With r²SCAN+rVV10, we obtain for the HCl/wz-ZnO(10-10) adsorption system (6.0 molecules nm⁻², initially bare surface) (A = 1.34 nm² per surface cell) (remark: from a provisional projection) a mean ICOHP of the intact O–Zn back bonds before modification, for surface O bonded to 1 H of the added atoms of -2.56 eV and a final-state average ICOHP of the unbroken back bonds to Zn of surface O atoms having 1 added H neighbors of -1.64 eV.
Calculations on initially bare amorphous InGaZnO4, after adsorbing 6.0 HF per nm² (1.16 nm² cell) with r²SCAN+rVV10 (remark: a rebuilt layer, which a real surface needn't reach; from a provisional projection; one patch of a glass that a learned potential made) yield a bond-averaged ICOHP before surface treatment for the retained back bonds to zinc of a raised surface oxygen atom binding 1 added H of -2.26 eV and a mean ICOHP per surviving O–Zn back bond on the modified surface (lifted surface O bonded to 1 of the added H atoms) of -2.50 eV.